crystal  space group  theory  computed band gap [eV]
tetragonal Cs₂KThAt₆  P4/mmm, tetragonal  HSE  0.00